Simulation summary

At the r2SCAN+rVV10 with HSE06 band edges level, a film of pyrochlore La2Sn2O7(100) on cubic GaP(100) shows a valence offset (film less substrate) of -2.91 eV and a conduction offset (film less substrate) of -0.685 eV.
At the r2SCAN+rVV10 with HSE06 band edges level, a film of cubic CdF2(111) on tetragonal ZnF2(100), coincidence cell 2 shows a valence offset (film less substrate) of -0.499 eV and a conduction offset (film less substrate) of -1.43 eV.
At the r2SCAN+rVV10 with HSE06 band edges level, a film of trigonal MgI2(0001) on rhombohedral NiBr2(0001) shows a valence offset (film less substrate) of 0.450 eV and a conduction offset (film less substrate) of 1.31 eV.
According to r2SCAN+rVV10 with HSE06 band edges, a film of orthorhombic Sc2Te3(001) on antiferroelectric PbZrO3(100) has a valence offset (film less substrate) of 1.38 eV and a conduction offset (film less substrate) of -1.83 eV.
At the r2SCAN+rVV10 with HSE06 band edges level, F-43m AgI(110) on F-43m ScAuSn(110) shows a valence offset (film less substrate) of -1.82 eV and a conduction offset (film less substrate) of 0.306 eV.
At the r2SCAN+rVV10 with HSE06 band edges level, Pmc21 AlGaN2(110) [wurtzite (10-10)] on Pnma SnSe(100) shows a valence offset (film less substrate) of -2.01 eV and a conduction offset (film less substrate) of 1.39 eV.
According to r2SCAN+rVV10 with HSE06 band edges, C2/c GdNbO4(010) on C2/c Y2MoO6(010) (remark: 4f levels left out) has a valence offset (film less substrate) of -0.502 eV and a conduction offset (film less substrate) of 1.35 eV.
At the r2SCAN+rVV10 with HSE06 band edges level, a film of cubic KMgF3(100) on cubic MgAl2O4(100) shows a valence offset (film less substrate) of -1.09 eV and a conduction offset (film less substrate) of 1.43 eV.
According to r2SCAN+rVV10 with HSE06 band edges, a film of cubic BaS(100) on cubic KCl(100) has a valence offset (film less substrate) of 2.41 eV and a conduction offset (film less substrate) of -1.11 eV.
According to r2SCAN+rVV10 with HSE06 band edges, a film of cubic perovskite KTaO3(110) on tetragonal PbTiO3(100), coincidence cell 2 has a valence offset (film less substrate) of -2.59 eV and a conduction offset (film less substrate) of -2.02 eV.
At the r2SCAN+rVV10 with HSE06 band edges level, a film of cubic CuI(110) on hexagonal MoTe2(0001) shows a valence offset (film less substrate) of -0.469 eV and a conduction offset (film less substrate) of 0.878 eV.
According to r2SCAN+rVV10 with HSE06 band edges, a film of cubic SrF2(110) on ferroelectric orthorhombic HfO2(110), coincidence cell 2 has a valence offset (film less substrate) of -2.86 eV and a conduction offset (film less substrate) of 0.172 eV.
At the r2SCAN+rVV10 with HSE06 band edges level, P-3m1 Nd2O3(0001) on I4/mmm Bi2O2Se(101) (remark: 4f levels left out) shows a valence offset (film less substrate) of -1.04 eV and a conduction offset (film less substrate) of 3.28 eV.
At the r2SCAN+rVV10 with HSE06 band edges level, a film of cubic BaF2(110) on tetragonal Ba2ZrO4(110), coincidence cell 3 shows a valence offset (film less substrate) of -3.19 eV and a conduction offset (film less substrate) of 1.03 eV.
At the r2SCAN+rVV10 with HSE06 band edges level, a film of hexagonal InN(11-20) on orthorhombic BiInO3(110) shows a valence offset (film less substrate) of 0.287 eV and a conduction offset (film less substrate) of -2.87 eV.
At the r2SCAN+rVV10 with HSE06 band edges level, a film of trigonal CaMg2Sb2(10-11) on monoclinic Ta2O5(100) shows a valence offset (film less substrate) of 4.30 eV and a conduction offset (film less substrate) of 0.787 eV.
At the r2SCAN+rVV10 with HSE06 band edges level, a film of tetragonal K2PtCl4(201) on orthorhombic Rb2PtS2(001) shows a valence offset (film less substrate) of -2.05 eV and a conduction offset (film less substrate) of -1.39 eV.
According to r2SCAN+rVV10 with HSE06 band edges, Fm-3m Ar(110) on I-42d CuBS2(101) has a valence offset (film less substrate) of -5.64 eV and a conduction offset (film less substrate) of 2.03 eV.
According to r2SCAN+rVV10 with HSE06 band edges, Fm-3m Rb2SnCl6(111) on Fm-3m Cs2PtCl6(111) has a valence offset (film less substrate) of -0.224 eV and a conduction offset (film less substrate) of 0.396 eV.
According to r2SCAN+rVV10 with HSE06 band edges, Fm-3m NaCl(100) on P-3m1 Pr2O3(0001) (remark: 4f levels left out) has a valence offset (film less substrate) of -1.46 eV and a conduction offset (film less substrate) of 0.0303 eV.
According to r2SCAN+rVV10 with HSE06 band edges, a film of 6H SiC(0001)B on orthorhombic BaI2(001) has a valence offset (film less substrate) of 0.559 eV and a conduction offset (film less substrate) of -0.424 eV.
At the r2SCAN+rVV10 with HSE06 band edges level, R-3m CuFeO2(11-20) on P63mc BeO(10-10) shows a valence offset (film less substrate) of 2.88 eV and a conduction offset (film less substrate) of -5.00 eV.
According to r2SCAN+rVV10 with HSE06 band edges, a film of trigonal BaMg2Bi2(10-11) on trigonal SrMg2Bi2(10-11) has a valence offset (film less substrate) of 0.0203 eV and a conduction offset (film less substrate) of 0.0260 eV.
According to r2SCAN+rVV10 with HSE06 band edges, a film of cubic AlP(110) on cubic Cu3NbS4(110) has a valence offset (film less substrate) of 0.412 eV and a conduction offset (film less substrate) of 0.0991 eV.
At the r2SCAN+rVV10 with HSE06 band edges level, a film of cubic CdSe(110) on rhombohedral LaAlO3(11-20) shows a valence offset (film less substrate) of 1.83 eV and a conduction offset (film less substrate) of -2.02 eV.
According to r2SCAN+rVV10 with HSE06 band edges, Pnma BaSi2O5(100) on R-3c Al2O3(01-12) has a valence offset (film less substrate) of -1.17 eV and a conduction offset (film less substrate) of -2.68 eV.
According to r2SCAN+rVV10 with HSE06 band edges, a film of hexagonal CaTa4O11(11-20) on zircon-type CaCrO4(110) has a valence offset (film less substrate) of 0.793 eV and a conduction offset (film less substrate) of 2.19 eV.
According to r2SCAN+rVV10 with HSE06 band edges, a film of cubic ZnTe(110) on matlockite-type PbBrF(001) has a valence offset (film less substrate) of 2.17 eV and a conduction offset (film less substrate) of 0.940 eV.
At the r2SCAN+rVV10 with HSE06 band edges level, a film of cubic GaSb(110) on orthorhombic GeSe(001) shows a valence offset (film less substrate) of 0.161 eV and a conduction offset (film less substrate) of -0.556 eV.
At the r2SCAN+rVV10 with HSE06 band edges level, a film of tetragonal ZnF2(100) on orthorhombic CaSnO3(001) shows a valence offset (film less substrate) of -1.18 eV and a conduction offset (film less substrate) of 0.762 eV.
According to r2SCAN+rVV10 with HSE06 band edges, a film of cubic NaCl(110) on hexagonal MoTe2(0001) has a valence offset (film less substrate) of -2.33 eV and a conduction offset (film less substrate) of 3.14 eV.
According to r2SCAN+rVV10 with HSE06 band edges, P63mc GaN(11-20) on Pbcn CaNb2O6(100) has a valence offset (film less substrate) of 1.24 eV and a conduction offset (film less substrate) of -0.845 eV.